Simulation summary

r2SCAN+rVV10 predicts that LiTeTl (P4/nmm) has a percentage of the positive CTE contribution offset by negative-Grüneisen modes at room temperature (r2SCAN) of 3 %.